the reaction MoO(acac)2(OH)* + H* → MoO(acac)2* + H2O* on Mo(321), acac: acetylacetonate by RPBE//rev-vdW-DF2 (remark: this method puts whole depositions too far uphill) -> reaction energy (each species adsorbed separately) 1.04 eV
isolated neutral Rh–Sb atom pair, different orbitals for different spins, lowest state found by scalar-relativistic r2SCAN -> net number of unpaired spins (1 Å apart) 2, net number of unpaired spins (1.1 Å apart) 2, net number of unpaired spins (1.2 Å apart) 2, net number of unpaired spins (1.3 Å apart) 2, net number of unpaired spins (1.4 Å apart) 2, net number of unpaired spins (1.5 Å apart) 0.00
β-Ga2O3 in C2/m, #12, vacant gallium site, charge +1, spin 1, on the Ga site with 4 O at a mean 1.84 Å, about C1 symmetry, nucleus: O with 1 O at 1.31 Å and 1 Ga at 1.99 Å, 5.6 Å from the atom with the most spin by HSE06 (remark: a lower, rearranged state exists; the state is in doubt) -> principal ¹⁷O hyperfine value (smallest in size) 13.7 MHz, principal ¹⁷O hyperfine value (middle in size) 16.2 MHz, principal ¹⁷O hyperfine value (largest in size) -89.0 MHz, core-polarization part of the isotropic ¹⁷O hyperfine coupling 28.5 MHz
ligand substitution in aqueous medium ([Hf(OH)4(H2O)2] + C2H8O7P2 ⇄ [Hf(C2H5O7P2)(OH)(H2O)3] + 2 H2O), ligand, in any protonation state: 1-hydroxyethane-1,1-diphosphonate by LC-ωPBE-D3(BJ)/SMD//B3LYP-D4 with no outer waters (remark: not checked against measurements, and ωB97M-V/SMD's mean absolute error on binding constants is 8.1 log units) -> log10 of the equilibrium constant at 25 °C 20.4
InGaZnO4 (amorphous, low density, 4.75 g/cm³), Ga atom (bonded to 5 O at 1.85 to 2.00 Å), pristine, quenched model 1 by r2SCAN with semicore states (remark: such values missed their lab check; a learned potential made the glass) -> quadrupole coupling C_Q of ⁷¹Ga 19.2 MHz
gas-phase reaction Zr(NHMe)(OMe)3 → Zr(OMe)3 + NHMe by CCSD(T)//PBE0-D3(BJ) (remark: not checked against measurements) -> bond dissociation enthalpy at 298 K 375.3 kJ/mol
gas-phase reaction CH3C(CH2)OH → CH3CCH + H2O by rev-vdW-DF2//PBE0-D3(BJ) (remark: not checked against measurements) -> reaction enthalpy at 298 K 131.1 kJ/mol
HfN in Fm-3m, #225, randomly located nitrogen vacancy defects (V_N), 2.9 defects per 100 lattice sites, i.e. 6% of the N sublattice by GGA-PBEsol -> root-mean-square displacement of the atoms from their lattice sites 0.02 Å, largest principal strain against the perfect crystal at equal volume (in any cell, uncertain by up to 2 points) 0.2 %